| formula | symmetry | theory | HSE06 maximum zone-center phonon frequency without the non-analytical term correction [1/cm] | HSE06 Raman efficiency of the most intense line between 150 and 450 cm⁻¹ [10⁻⁹ per cm and steradian] | total Raman scattering efficiency in the 150–450 cm⁻¹ range (HSE06, LO modes excluded) [10⁻⁹ per cm and steradian] | Raman area ratio A_peak/A_total (strongest peak within 150–450 cm⁻¹ over full spectrum, HSE06) [%] | position of the strongest Raman peak between 150 and 450 cm⁻¹ (HSE06) [1/cm] |
|---|---|---|---|---|---|---|---|
| Ga4GeS4 | Pa-3 | HSE06 | 375 | 1012.4 | 2845.4 | 18 | 184 |